When a recoiling As atom in AlAs [F-43m] (bonded to 4 Al, 144-atom cell at 0 K, kicked about 3° off [110], 33° from pointing at a bonded neighbour, on a line that passes 0.2 Å from the As atom 4.0 Å ahead, one trajectory after a recoil of 32.6 eV) is calculated with r2SCAN molecular dynamics, the potential energy relative to the perfect crystal at 678.64 fs is 15.25 eV and the potential energy relative to the perfect crystal at 1013.89 fs is 11.79 eV. We ran r²SCAN on hydrogen in an interstitial position complexed with an aluminum dopant on a silicon site in β-trisilicon tetranitride (spin state with total moment 0 μB for defect charge 0 and 1 μB for defect charge -1, metastable form of the defect at charge 0) (remark: a lower electronic state was found; one charge is never the lowest (negative U); from an extrapolated curve; such values missed their lab check) and found that its structural relaxation energy of the q = -1 state from the atomic positions of the q = 0 state is 2.42 eV. We ran r2SCAN on r2SCAN+rVV10 geometries on a C atom (in C2H6GaO; bonded to 3 H and C) of the adsorbed product of the step O-GaEt2* + H2O → O-GaEt(OH)* + C2H6 (earlier: GaEt3 binds at O-H and loses Et as C2H6) on (010)-oriented β-Ga2O3 with a hydroxylated surface (terminal OH: 5.8 × 10¹⁴ cm⁻², bridging OH: 5.8 × 10¹⁴ cm⁻²) (θ = 0.73 nm⁻²) (remark: the product may have lower forms) and found that its ground-state Bader charge of C is 0.03 e, its final-state Bader charge of C, including the core-hole charge is -1.07 e and its change in adsorbate Bader electron population from the ground state to the core-hole state (overestimates electron transfer) is 0.13. We ran HSE06 on nitrogen in an interstitial position complexed with a titanium dopant on a silicon site in 4H-carborundum (4H polytype, charge 0, spin 1/2, on the quasi-cubic site of Si, about Cs symmetry, nucleus: Si with 1 N at 1.67 Å and 3 C at 1.85 to 1.86 Å, 1.67 Å from the atom with the most spin) and found that its N↑ − N↓ in the atom's Voronoi cell is 0.003 electrons, its atomic s spin population ρs (PAW sphere) is -0.002 electrons, its p contribution to the site's PAW-sphere spin magnetisation is -0.007 electrons and its d-orbital spin population in the atom's PAW sphere is 0.009 electrons. We ran optB88-vdW on rev-vdW-DF2 geometries on an ordered monolayer of the amine C6H7N (R-NH2 → RNH2*, R = phenyl) on clean rutile TiO2(110) slab (2.61 molecules/nm², 1 per cell) (remark: not checked against measurements; sensitive to the slab's thickness) and found that its reaction energy per molecule relative to the uncoated surface and gas-phase molecules (negative = favorable) is -1.80 eV. We ran PBEsol ΔSCF on HSE06 geometries on an N atom (bonded to 1 Si at 1.77 Å and 3 Ga at 1.94 to 2.00 Å; bonded to the added Si; 1.5 Å into the GaN from the interface at the Ga face (0001) of GaN) at a Ga dangling bond (backed by three N) with Si in place of the Ga (charge +1; spin moment 1 μB; 0.8 Å into the GaN from the interface at the Ga face (0001) of GaN) in a stack of SiO2 on the polar faces of GaN (remark: atoms' shifts narrowly missed their lab check; one small model of the interface) and found that its ΔE_init(N 1s) relative to the mean binding energy inside defect-free GaN is 0.44 eV and its N 1s final-state shift vs. the average peak position in the interior of the pristine GaN is 0.16 eV. When an O atom (neighbours Zn at 1.93 Å (which has 4 O), In at 2.06 Å (5 O), In at 2.14 Å (6 O); 3.21 Å from the defect) at an O vacancy holding one H (charge +1; as H on metal; the missing O was bonded to 3 Zn; nearest metals Zn at 1.7 Å, Zn at 1.8 Å, Zn at 2.7 Å, Zn at 2.9 Å and Zn at 3.2 Å) in amorphous In-Zn oxide (In:Zn = 1:2) is calculated with r²SCAN (remark: such values missed their lab check; a learned potential made the glass), the nuclear quadrupole coupling constant C_Q of ¹⁷O is 3.37 MHz and the EFG asymmetry parameter η is 0.56. When a Cl atom (bonded to Cl, and to Ga of the surface) of intact adsorbed Cl2 on GaN(10-10) (clean surface) (θ = 1.01 nm⁻²) is calculated with r2SCAN on r2SCAN+rVV10 geometries (remark: at best metastable, as a reacted form is lower; less sure, as electrons probably drifted into a level that the hole pulls down), the final-state Bader charge of Cl, including the core-hole charge is 0.23 e and the change in adsorbate Bader electron population from the ground state to the core-hole state (overestimates electron transfer) is 0.48. When a Ga atom (bonded to 5 O; 3.67 Å from the defect) at an O vacancy (charge +2; the missing O was bonded to 2 Ga and 1 Zn; nearest metals Ga at 2.0 Å, Ga at 2.3 Å, Zn at 2.5 Å, Ga at 3.1 Å and Ga at 3.4 Å) in amorphous Ga-Zn-O with Ga:Zn = 2:1 is calculated with LAK on r2SCAN geometries (remark: such values missed their lab check; a learned potential made the glass; includes a lasting rearrangement of the glass), the NQCC C_Q for Ga-71 is -11.1 MHz. We ran PBEsol on S diffusion along the coincidence interface of Mo(110) with Ti-terminated TiN(111) (matched at 14:13 surface cells, rotated by 0.8°, TiN strained by 0.2% and -2.7%) (remark: the same calculation in r2SCAN missed its lab check; an idealized interface) and found that its energy of substitutional S above the most favourable S configuration there is 0.00 eV and its S interstitial(cy) energy relative to the S ground-state configuration there is 0.01 eV. When an yttrium dopant on an aluminum site complexed with a carbon dopant on an aluminum site in alpha-aluminum(III) oxide [R-3c] (charge -1, atom: C with 3 O at 1.47 to 1.52 Å and 1 Al at 2.07 Å, part of the defect) is calculated with r²SCAN, the ground-state Bader charge of C is 0.87 e. When a silicon dopant on a lanthanum site complexed with a fluorine dopant on an oxygen site in hexagonal lanthanum sesquioxide (charge +2, at a 6-fold site of O, Cs symmetry, local vibrational mode: the highest of 4) is calculated with RPBE at r2SCAN's lattice (remark: its lab check passed, but had no case like this), the harmonic mode frequency ω (70-site supercell, Brillouin zone sampled at one point) is 834 cm-1. We ran PBEsol on cation–anion codoped Pca2₁ ZrO2 (Al on 6.25% of cation sites, Cl on 3.12% of anion sites) (zero stress, single Zr30Al2O62Cl2 SQS, homogeneous polarization switching via Pbcm, O ions crossing the cation planes) (remark: the same calculation in r2SCAN+rVV10 missed its lab check; real films switch at far lower fields) and found that its intrinsic coercive field from the maximum slope of the switching path, forward is 16.0 MV/cm and its Ec (intrinsic, max. path slope, backward) is 16.0 MV/cm. We ran optB88-vdW on rev-vdW-DF2 geometries on an ordered monolayer of the alcohol C10H5F17O (R-OH → RO* + H*, R = 1H,1H,2H,2H-perfluorodecyl, H* on a surface anion) on bare (001) surface of the monoclinic polymorph of HfO2 (3.79 molecules/nm², 1 per cell) (remark: not checked against measurements; the surface may rebuild to a lower form) and found that its reaction energy per molecule relative to the uncoated surface and gas-phase molecules (negative = favorable) is -3.25 eV. We ran r²SCAN on a Ga atom (with a share of the trapped electrons; neighbours O at 1.85, 1.92 and 1.92 Å; nearest metal In at 2.57 Å; 5.11 Å from the defect) at an O vacancy holding one H (charge -1; as H on metal; the missing O was bonded to 1 In and 3 Ga; nearest metals Ga at 1.4 Å, Ga at 2.0 Å, Ga at 2.3 Å, In at 3.1 Å and Ga at 3.3 Å) in amorphous In-Ga-O with In:Ga = 1:2 (remark: such values missed their lab check; a learned potential made the glass; metals trap two of the electrons, and in HSE06 such forms are almost never as stable as charge +1) and found that its NQCC C_Q for Ga-71 is -23.1 MHz and its EFG asymmetry parameter η is 0.11. We ran HSE06-D3//r2SCAN+rVV10 on pyridine adsorbed on GaAs(100)-(2×2), ending in As-S pairs (molecular adsorbate, areal density 0.78 nm⁻²) (remark: not checked against measurements) and found that its E_ads (negative for stable adsorption) is -0.94 eV. We ran optB88-vdW on rev-vdW-DF2 geometries on an ordered monolayer of the carboxylic acid C12H25NO2 (R-COOH → RCOO* + ½ H2, R = 11-aminoundecyl) on unmodified platinum (111) (5 molecules/nm², 1 per cell) (remark: not checked against measurements) and found that its reaction energy per molecule relative to the uncoated surface and gas-phase molecules (negative = favorable) is -1.65 eV. We ran PBEsol ΔSCF on HSE06 geometries on a C atom (bonded to 1 H at 1.10 Å and 3 Si at 1.90 to 2.15 Å; 2.2 Å from the defect's centre; 0.9 Å into the amorphous SiO2 from the interface at the Si face (0001) of 4H-SiC) at an O vacancy (charge +1; spin moment 1 μB; 2.0 Å into the amorphous SiO2 from the interface at the Si face (0001) of 4H-SiC) in a stack of nitrided SiO2 on the (0001) and (000-1) faces of 4H-SiC (remark: atoms' shifts narrowly missed their lab check; one small model of the interface; atoms move off their sites; the carrier is trapped on other atoms nearby; includes this model's interface dipole) and found that its ΔE_init(C 1s) relative to the mean binding energy inside defect-free 4H-SiC is 0.81 eV and its screening contribution to the C 1s binding-energy shift, referenced to the average peak position inside the 4H-SiC without the defect is -0.08 eV. We ran RPBE on an N dangling bond (backed by two Si) near the interface of Si3N4 on the polar faces of Al0.25Ga0.75N (4.8 Å into the amorphous Si3N4 from interface 2, the N face, (000-1), of Al0.25Ga0.75N against Si3N4, total charge 0, reaction: N-H → bare N + H on a nearby anion) (remark: one path at one site in one model; not checked against measurements) and found that its activation barrier in the forward direction is 0.09 eV, its reverse activation energy is 0.25 eV and its energy difference between final and initial states, E_f − Ei is -0.16 eV. When the reaction Rh(CH2CHCHCH)(Cp)* → Rh(Cp)* + CH2CHCHCH* on Rh(100) is calculated with harmonic transition-state theory on r2SCAN+rVV10//rev-vdW-DF2 (remark: the same calculation in rev-vdW-DF2 missed its lab check on barriers; an adsorbate's ring lies on the surface, and has nearly left its metal; the barrier may be too low, as DFT didn't follow the whole path), the base-10 logarithm of the forward reaction rate constant in s⁻¹ at 200 °C is 2.8, the base-10 logarithm of the forward reaction rate constant in s⁻¹ at 300 °C is 4.7 and the base-10 logarithm of the forward reaction rate constant in s⁻¹ at 400 °C is 6.0. We ran optB88-vdW//rev-vdW-DF2 on AlH3(N(CH3)3)* dissociation to AlH3* and N(CH3)3* on a molybdenum (110) surface precovered with 5.3 Br nm⁻² (slab area 1.12 × 10⁻¹⁴ cm² per cell) (remark: the same calculation in rev-vdW-DF2 missed its lab check on clean surfaces' barriers; the layer rearranges into a higher form than its reference, and a lower one may exist; only an estimate, as no saddle converged) and found that its ETS relative to the gas-phase reactant is -1.01 eV. When the gas-phase ligand exchange InCl3 + SiH2I2 → InCl2I + SiH2ClI is calculated with PW6B95-D3(BJ)//ωB97X-D3(BJ) (remark: not checked against measurements), the enthalpy of activation at 298 K (singlet pathway, from separated reactants) is 15.7 kJ mol⁻¹. When gadolinium-doped Hf0.75Zr0.25O2 in the polar Pca2_1 phase, Gd on 6.25% of cation sites with compensating V_O on 1.56% of O sites (no applied stress, one quasirandom Hf23Zr7Gd2O63 supercell, single-domain homogeneous reversal by way of the T phase (P4_2/nmc)) is calculated with r2SCAN+rVV10 (remark: this method missed its lab check; the tetragonal structure is distorted; real films switch at far lower fields), the intrinsic coercive field from the maximum slope of the switching path, forward is 13.8 MV/cm and the Ec (intrinsic, max. path slope, backward) is 9.8 MV/cm. We ran harmonic transition-state theory on r2SCAN+rVV10//rev-vdW-DF2 on the reaction Co(EtCp)2* → Co(cyclo[C(CHCH3)CHCHCHCH])(EtCp)* + H* on Si-terminated CoSi2(111) precovered with 5.4 Cl per nm² (slab area 1.49 × 10⁻¹⁴ cm² per cell) (remark: the same calculation in rev-vdW-DF2 missed its lab check on clean surfaces' barriers; includes a transfer of charge that depends on the cell, and is probably overstated; may be too fast, as any rise to the separated fragments isn't counted) and found that its base-10 logarithm of the forward reaction rate constant in s⁻¹ at 200 °C is 0.6, its base-10 logarithm of the forward reaction rate constant in s⁻¹ at 300 °C is 2.8 and its base-10 logarithm of the forward reaction rate constant in s⁻¹ at 400 °C is 4.3. When an O atom (bonded to 3 In; 3.10 Å from the defect) at an O vacancy holding one H (charge +1; as H on metal; the missing O was bonded to 1 In, 1 Ga and 1 Zn; nearest metals Ga at 1.7 Å, In at 2.3 Å, Zn at 2.4 Å, In at 3.3 Å and Zn at 3.3 Å) in amorphous In-Ga-Zn-O (In:Ga:Zn = 2:1:2) is calculated with r²SCAN (remark: not checked against measurements; a learned potential made the glass; without the cell's charged background, about 0.2 eV higher per unit of positive charge; with the core hole its sign may differ), the O 1s XPS binding energy shift (initial-state approximation) referenced to the mean of all O sites in the defect-free film is 0.15 eV and the change in the atom's initial-state O 1s binding energy on introducing the defect is 0.48 eV. We ran CCSD(T)//ωB97X-D3(BJ) on the gas-phase dissociative electron attachment e⁻ + SiCl2(thf) → SiCl(thf)⁻ (as loosely held pieces) + Cl (thf: tetrahydrofuran) (remark: not checked against measurements) and found that its thermochemical threshold at 0 K is 3.66 eV. We ran PW6B95-D3(BJ)//ωB97X-D3(BJ) on the gas-phase reaction of cobalt acetylacetonate, Co(acac)2, with NH2 to form Co(CH3C(O)CHC(CH2)O)(acac) and NH3 (acac: acetylacetonate) (remark: the same calculation in ωB97M-V missed its lab check on activation energies) and found that its activation enthalpy at 298 K (from separated reactants, quintet path) is 17.3 kJ/mol. We ran r²SCAN on Hf0.5Zr0.5O2 in the centrosymmetric orthorhombic Pbcn structure with aluminum substituting for 3.12% of the cations and hydrogen for 1.56% of the anions (fully relaxed Zr16Hf15AlO63H supercell, one special quasi-random structure) (remark: not checked against measurements) and found that its total energy relative to the ferroelectric orthorhombic phase (Pca21) is 44.0 meV per formula unit. We ran PBEsol on the band of the bend of OH bonded to Hf and Si (the lower in wavenumber of 2 such; one mode per cell) at the reacting site after the step Ta-O-H* + HfCl4 → Ta-O-HfCl3* + HCl (earlier: TaCl5 binds at O-H and loses Cl as HCl, then H2O replaces the grafted group's Cl with OH, releasing HCl (four times)) on (101) surface of α-cristobalite SiO2 with 4.9 Q³ silanols/nm² (computational cell 1.6 nm² in area) (remark: not checked against measurements; the product may have lower forms; less sure, as it couples to atoms that were held) and found that its out-of-plane IR intensity per cell is 5.7 km/mol. We ran r2SCAN+rVV10//rev-vdW-DF2 on the reaction Al(EtCp)(CH3)2* → Al(EtCp)(CH3)* + CH3* on Al-terminated Ni2Al3(10-11) (remark: the same calculation in rev-vdW-DF2 missed its lab check; the saddle has no imaginary mode on a rigid slab; the saddle is mainly another motion than the bond's breaking; further bonds break past the saddle) and found that its ETS relative to the gas-phase reactant is -1.88 eV. When the etch step (*N)(*O)2Si(OH) + H2O(g) → (*O)2Si(OH)2 + *NH (H2O breaking the Si-N back bond) on amorphous Si2N2O with 1.7 × 10¹⁴ NH2/cm², 3.4 × 10¹⁴ OH/cm² and 3.4 × 10¹⁴ NH/cm² (Si center with bond distances of 1.62, 1.63 and 1.63 Å to O and 1.71 Å to N before reaction, 1.71 Å bond cleaved, 1.18 nm² simulation cell) is calculated with r2SCAN+rVV10 (remark: this method missed its lab check on barriers; a higher saddle may lie on the way; its edge-sharing tetrahedra may be unusually reactive; one patch of a glass that a learned potential made; one site of one small amorphous model; the surface is metastable, as it has a lower form), the intrinsic activation barrier (referenced to the adsorbed reactants) is 1.78 eV, the E(TS) − E(separated reactants) is 0.77 eV and the reverse activation energy is 1.10 eV. When a cobalt dopant on a titanium site in tetragonal strontium titanium trioxide (charge 0, spin 1/2, about C1 symmetry, nucleus: O with 1 Ti at 1.92 Å, 1 Co at 1.94 Å and 4 Sr at 2.67 to 2.78 Å, 1.94 Å from the atom with the most spin) is calculated with DD-PBE0 on HSE06 geometries (remark: some of the distortion may be the host's own), the isotropic hyperfine parameter a for ¹⁷O is -2.19 MHz, the ¹⁷O anisotropic hfi parameter (A∥ − a)/2 is -4.54 MHz, the nuclear quadrupole coupling constant of ¹⁷O is -4.79 MHz and the N↑ − N↓ in the atom's Voronoi cell is 0.010 electrons.